Crystal & Space group & System & Functional & Calculated bandgap [eV] \\
\hline
Fe$_{2}$AsI & R3m, rhombohedral & at 4.5 gigapascals & DFT-LDA & 0.00 \\